Calculated properties

Q: What does r2SCAN+rVV10 give for tetragonal (P42/nmc) ZrO2 with Ba on 6.25% of the cation sites and compensating vacancies on 3.12% of the O sites (clamped to the polar phase's (001) plane at 0% biaxial strain, in its own lowest orientation, one quasi-random Zr30Ba2O62 cell) (remark: the tetragonal cell is distorted, and is tetragonal only on average)?
A: The average QTAIM atomic charge of Zr is 2.69 e.

Q: What does r2SCAN+rVV10 give for ZrO2 in the monoclinic P21/c phase, anion-codoped with N (3.12% of anion sites) and Cl (3.12% of anion sites) (stress-free, Zr32O60N2Cl2 cell)?
A: The average QTAIM atomic charge of Zr is 2.66 e, the average QTAIM atomic charge of O is -1.34 e, the average QTAIM atomic charge of N is -1.67 e and the average QTAIM atomic charge of Cl is -0.70 e.

Q: What does r2SCAN+rVV10 give for Cr-doped m-Hf0.5Zr0.5O2 (P21/c), 12.5 cat% Cr, with 3.12% compensating O vacancies (stress-free, one quasi-random Hf14Zr14Cr4O62 cell)?
A: The average QTAIM atomic charge of Zr is 2.67 e.